DFT results

PBEsol run on ordered HfIrCoIn0.5Ga0.5 [No. 115] finished: volume = 15.3 Å^3/atom